Calculated properties

compound, case, method, remark, ΔI_IR gained per cell (equal-height single line) [km/mol]
α-cristobalite SiO2(101) with 4.9 single silanols per nm², "gain peak (mostly the antisymmetric deformation of CH3 bonded to N) in the infrared difference spectrum (after less before, reacting groups only, field normal to the surface, 20 cm-1 line width) of the step O-SiMe3* + Sn(NMe2)4 → O-Sn(NMe2)3* + SiMe3(NMe2) (earlier: SiMe3(NMe2) binds at O-H and loses NMe2 as HNMe2), 1.6 nm² cell", r²SCAN+rVV10, not checked against measurements; the product may have lower forms, 20
"dimerized Ge(100) slab (2×1 reconstruction, one terminal H per dimer atom)", "gain peak (mostly the rock of CH3 bonded to N; the 3rd highest in wavenumber of 3 such) in the infrared difference spectrum (after less before, reacting groups only, field normal to the surface, 20 cm-1 line width) of the step Ge-H* + Hf(NMe2)4 → Ge-Hf(NMe2)3* + HNMe2, cell area 1.3 nm²", r²SCAN+rVV10, not checked against measurements; the product may have lower forms, 2.2
bare Ir(111), "gain peak (mostly the O-H stretch of weakly hydrogen-bonded OH bonded to two Ir) in the infrared difference spectrum (after less before, reacting groups only, field normal to the surface, 20 cm-1 line width) of the step H2O → OH* + H* (H2O dissociates at a bond to H), 1.0 nm² cell", r²SCAN+rVV10, not checked against measurements; the product may have lower forms, 6.5
"β-Si₃N₄(0001) (NH₂: 6.0 nm⁻², NH: 6.0 nm⁻²)", "gain peak (mostly the antisymmetric N-H stretch of hydrogen-bonded NH2 bonded to Si) in the infrared difference spectrum (after less before, reacting groups only, field normal to the surface, 20 cm-1 line width) of the step Ru(chd)(CO)3 → Ru(chd)(CO)2* + CO (chd = 1,3-cyclohexadiene), cell area 1.5 nm²", r²SCAN+rVV10, not checked against measurements; the product may have lower forms, 33
amorphous InGaZnO₄ surface model (OH coverage = 6.9 nm⁻²), "gain peak (mostly the O-H stretch of OH bonded to Al) in the infrared difference spectrum (after less before, reacting groups only, field normal to the surface, 20 cm-1 line width) of the step O-AlMe(OiPr)* + H2O → O-Al(OH)(OiPr)* + CH4 (earlier: AlMe2(OiPr) monomer binds at O-H and loses Me as CH4), cell area 1.2 nm²", r²SCAN+rVV10, "not checked against measurements; one small patch, and a learned potential made the glass; the product may have lower forms", 18
silicon (100)-(2×1) surface with one OH group and one hydrogen atom per dimer and the groups lined up on one side of the row, "gain peak (mostly the Si-H stretch of SiH bonded to three Si) in the infrared difference spectrum (after less before, reacting groups only, field normal to the surface, 20 cm-1 line width) of the step O-H* + O-MoO2Cl* → (O)2MoO2* + HCl (earlier: MoO2Cl2 binds at O-H and loses Cl as HCl), cell area 1.2 nm²", r²SCAN+rVV10, not checked against measurements; the product may have lower forms, 19
bare GaN(101̄0) surface, "gain peak (mostly the Mo-O stretch of O bonded to Mo) in the infrared difference spectrum (after less before, reacting groups only, field normal to the surface, 20 cm-1 line width) of the step MoO2Cl2 → MoO2Cl* + Cl*, cell area 1.0 nm²", r²SCAN+rVV10, not checked against measurements; the product may have lower forms, 46
amorphous HfO2 with 6.7 OH per nm², "gain peak (mostly the O-H stretch of weakly hydrogen-bonded OH bonded to two Hf; the higher in wavenumber of 2 such) in the infrared difference spectrum (after less before, reacting groups only, field normal to the surface, 20 cm-1 line width) of the step O-H* + HfCl4 → O-HfCl3* + HCl, 1.2 nm² cell", r²SCAN+rVV10, "not checked against measurements; one small patch, and a learned potential made the glass; the product may have lower forms", 57
Ru(0001) surface with a (2×2) overlayer of O in hcp hollows at 0.25 ML coverage, "gain peak (mostly the antisymmetric C-H stretch of CH3 bonded to Pt; the lower in wavenumber of 2 such) in the infrared difference spectrum (after less before, reacting groups only, field normal to the surface, 20 cm-1 line width) of the step Pt(MeCp)Me3 → C9H15Pt* + H* (Pt(MeCp)Me3 dissociates at a C-H bond of the ring's methyl), cell area 1.0 nm²", r²SCAN+rVV10, not checked against measurements; the product may have lower forms, 15
bare Al(111) surface, "gain peak (mostly the symmetric C-H stretch of CH2 bonded to C and Ru) in the infrared difference spectrum (after less before, reacting groups only, field normal to the surface, 20 cm-1 line width) of the step Ru(dmbd)(CO)3 → Ru(dmbd)(CO)2* + CO* (dmbd = 2,3-dimethylbutadiene), cell area 1.1 nm²", r²SCAN+rVV10, not checked against measurements; the product may have lower forms, 7.0
bare Mo(110) surface, "gain peak (mostly the N-C stretch of CH3 bonded to N) in the infrared difference spectrum (after less before, reacting groups only, field normal to the surface, 20 cm-1 line width) of the step NMe2* → MeN=CH2* + H* (earlier: NMe2 is adsorbed alone), cell area 1.1 nm²", r²SCAN+rVV10, not checked against measurements; the product may have lower forms, 6.7
hydroxylated α-Al₂O₃(0001) slab bearing 15.3 bridging OH per square nanometer of surface, "gain peak (mostly the O-H stretch of OH bonded to two Al) in the infrared difference spectrum (after less before, reacting groups only, field normal to the surface, 20 cm-1 line width) of the step O-H* + RuCp2 → O-Ru(C5H5)* + CpH, cell area 1.4 nm²", r²SCAN+rVV10, not checked against measurements; the product may have lower forms, 1.2